DFT results

rev-vdW-DF2 predicts that Ge$_2$BiSbTe$_5$ (R3m) (at 1.5 GPa) has an average volume per atom of 30.0 Å3/atom.